Computed values

| compound | case | functional | result |
|---|---|---|---|
| gaseous AlMe(PH3) | name: methyl(phosphine)aluminium | ωB97M-V without VV10//ωB97X-D3(BJ) | dipole moment 2.31 D |
| gaseous Zr(OMe)4(CO) | name: carbonyltetramethoxozirconium | ωB97M-V without VV10//ωB97X-D3(BJ) | dipole moment 0.86 D |
| gaseous [CuCl]2 | name: copper monochloride dimer | ωB97M-V without VV10//ωB97X-D3(BJ) | dipole moment 0.01 D |
| free pair of neutral aluminum and nickel atoms | lowest electronic state found, positive when Ni carries the partial positive charge | scalar-relativistic r2SCAN | dipole moment (0.5 Å apart) 1.22 D; dipole moment (0.6 Å apart) 1.58 D; dipole moment (0.7 Å apart) 3.16 D; dipole moment (0.8 Å apart) 3.62 D; dipole moment (0.9 Å apart) 1.66 D; dipole moment (1 Å apart) 2.24 D |
| gaseous Ga(NH2)2(NMe2) | - | PBE0-D3(BJ) | dipole moment 0.18 D; HOMO energy -5.93 eV; calculated HOMO-LUMO gap 5.40 eV; zero-point energy 347.8 kJ/mol; standard entropy at 298 K 409 J/(mol K); harmonic wavenumber of the strongest infrared band 340 cm-1 |
| gaseous CBrI2 | name: bromodiiodomethyl radical | ωB97M-V without VV10//ωB97X-D3(BJ) | dipole moment 0.32 D |
| free pair of neutral vanadium and barium atoms | lowest electronic state found, positive when Ba carries the partial positive charge | scalar-relativistic r2SCAN | dipole moment (0.7 Å apart) -0.34 D; dipole moment (0.8 Å apart) 1.52 D; dipole moment (0.9 Å apart) 2.31 D; dipole moment (1 Å apart) 2.22 D; dipole moment (1.1 Å apart) 2.33 D; dipole moment (1.2 Å apart) 0.76 D |
| free pair of neutral fluorine and arsenic atoms | lowest electronic state found, positive when As carries the partial positive charge | scalar-relativistic r2SCAN | dipole moment (1 Å apart) -2.68 D; dipole moment (1.1 Å apart) -2.22 D; dipole moment (1.2 Å apart) -1.68 D; dipole moment (1.3 Å apart) -1.11 D; dipole moment (1.4 Å apart) -0.50 D; dipole moment (1.5 Å apart) 0.11 D |
| gaseous CFI3 | name: fluorotriiodomethane | ωB97M-V without VV10//ωB97X-D3(BJ) | dipole moment 0.80 D |
| gaseous Zr(SiCl2F)F3 | - | ωB97X-D3(BJ) | dipole moment 0.53 D |
| gaseous Mo(CH3O)Cp(CO)2 | - | ωB97X-D3(BJ) | dipole moment 2.94 D |
| gaseous BiCl2(NEtMe) | - | PBE0-D3(BJ) | dipole moment 4.02 D; HOMO energy -6.75 eV; calculated HOMO-LUMO gap 5.07 eV; zero-point energy 294.2 kJ/mol; standard entropy at 298 K 444 J/(mol K); harmonic wavenumber of the strongest infrared band 2989 cm-1 |
| gaseous MoOCl(OH) | name: chloro(hydroxo)oxomolybdenum | ωB97M-V without VV10//ωB97X-D3(BJ) | dipole moment 3.01 D |
| gaseous Zn(N(CH3)2)(C2H5) | - | PBE0-D3(BJ) | dipole moment 0.54 D; HOMO energy -5.54 eV; calculated HOMO-LUMO gap 5.17 eV; zero-point energy 382.5 kJ/mol; standard entropy at 298 K 412 J/(mol K) |
| an isolated pair of neutral Fe and Lu atoms | lowest electronic state found, positive if the Lu end is positive | scalar-relativistic r2SCAN | dipole moment (0.7 Å apart) 3.74 D; dipole moment (0.8 Å apart) 2.64 D; dipole moment (0.9 Å apart) 2.03 D; dipole moment (1 Å apart) 2.08 D; dipole moment (1.1 Å apart) 2.17 D; dipole moment (1.2 Å apart) 2.12 D |
| gaseous MoO2(NMe2) | name: (dimethylamido)dioxomolybdenum | ωB97M-V without VV10//ωB97X-D3(BJ) | dipole moment 5.39 D |
| gaseous Ga(GeH3)Cl2 | - | PBE0-D3(BJ) | dipole moment 2.84 D; HOMO energy -8.37 eV; calculated HOMO-LUMO gap 6.45 eV; zero-point energy 67.7 kJ/mol; standard entropy at 298 K 384 J/(mol K); harmonic wavenumber of the strongest infrared band 772 cm-1 |
| gaseous BiMe2 | name: dimethylbismuth | ωB97M-V without VV10//ωB97X-D3(BJ) | dipole moment 0.03 D |
| gaseous ZnMe(dmae) | name: (2-dimethylaminoethoxo)(methyl)zinc | ωB97M-V without VV10//ωB97X-D3(BJ) | dipole moment 4.27 D |
| gaseous HfI4 | name: hafnium tetraiodide | ωB97M-V without VV10//ωB97X-D3(BJ) | dipole moment 0.00 D |
| gaseous GeMe3(NH2) | - | PBE0-D3(BJ) | dipole moment 1.03 D; HOMO energy -6.87 eV; calculated HOMO-LUMO gap 6.52 eV; zero-point energy 355.6 kJ/mol; standard entropy at 298 K 394 J/(mol K); harmonic wavenumber of the strongest infrared band 839 cm-1 |
| gaseous Pt(CO)3(NMe3) | - | PBE0-D3(BJ) | dipole moment 4.21 D; HOMO energy -6.53 eV; calculated HOMO-LUMO gap 4.75 eV; zero-point energy 383.1 kJ/mol; standard entropy at 298 K 504 J/(mol K); harmonic wavenumber of the strongest infrared band 2098 cm-1 |
| gaseous GaMe2(hfac) | hfac: hexafluoroacetylacetonato | PBE0-D3(BJ) | dipole moment 0.76 D; HOMO energy -7.69 eV; calculated HOMO-LUMO gap 4.70 eV; zero-point energy 366.3 kJ/mol; standard entropy at 298 K 571 J/(mol K); harmonic wavenumber of the strongest infrared band 1242 cm-1 |
| gaseous HiPr-fmd | name: N,N'-diisopropylformamidine | ωB97M-V without VV10//ωB97X-D3(BJ) | dipole moment 2.10 D; mean static electronic polarizability 16.4 Å³ |